Computed values

1. (001) scheelite-type BaWO4 surface, 12.5 Å thick: HSE06@PBE calculated energy gap 6.35 eV
2. Cd3HgS3Te [P1]: hybrid DFT (HSE06) calculated energy gap 0.94 eV
3. Hf3Al2, (100) film, about 11 Å thick, with Sn for the outermost Al: hybrid DFT (HSE06) calculated energy gap 0.00 eV
4. TiRh2, (010) film, about 12 Å thick: DFT (r2SCAN) calculated energy gap 0.00 eV
5. Sn3PbF12 [P4/mmm]: DFT-PBEsol (remark: doubtful: the cell's symmetry or starting geometry may have kept it from a lower structure) calculated energy gap 0.35 eV
6. CaLa2Ni2 [Cmmm]: HISS calculated energy gap 0.00 eV
7. V4Pd3 [P6/mmm]: HISS+SOC calculated energy gap 0.00 eV
8. (10-10) Ta2Mo surface [P-3m1], 11.9 Å thick: hybrid DFT (HSE06) calculated energy gap 0.00 eV